Calculated properties

Q: What does r²SCAN+rVV10 on r²SCAN geometries give for an extra Ti atom in amorphous LaAlO3 (mean over cells' lowest sites) (remark: not checked against measurements; a learned potential made the glass; charge or spin leaves the guest in some cells)?
A: The transition level above valence band (+2/+1) is 3.50 eV.

Q: What does r²SCAN with HSE06 band edges give for a Ni interstitial (Ni_i) in monoclinic Al7BN8 (space group Cm) (atomically ordered alloy) (remark: a lower state may be missing; less sure for a partly filled d or f shell; a charge may not be stable; an unsure finite-size correction; the host's gap may be too narrow)?
A: The transition level above valence band (+4/+2) is 0.05 eV and the transition level below conduction band (+4/+2) is 5.03 eV.

Q: What does hybrid DFT (HSE06) give for the H-Sn pair (H_i–Sn_C) in cubic diamond (carbon) (most stable configuration of each charge state) (remark: the pair may not be bound)?
A: The transition level above valence band (0/-1) is 3.79 eV, the pressure coefficient of the transition level's height above the valence band (0/-1) is 3 meV/GPa and the pressure coefficient of the transition level's depth below the conduction band (0/-1) is 3 meV/GPa.

Q: What does hybrid DFT (HSE06) give for a Co atom occupying a Mo lattice site (Co_Mo) in 2H-molybdenum(IV) selenide (remark: less sure for a partly filled d or f shell; this method missed its lab check)?
A: The transition level above valence band (0/-1) is 0.55 eV, the transition level below conduction band (0/-1) is 0.86 eV, the transition level above valence band (-1/-2) is 0.95 eV and the transition level below conduction band (-1/-2) is 0.46 eV.